## WMo3S8 (Cm), +1.5% uniaxial strain along [001]
PBE+D3(BJ) results
static dielectric constant: 13.0